At the RPBE at r2SCAN's lattice level, Mn on Ga's site next to S on N's site in wurtzite GaN in P63mc (charge +1, Cs symmetry) shows a mean S–Ga distance (defect S to 3 Ga neighbours) of 2.247 Å.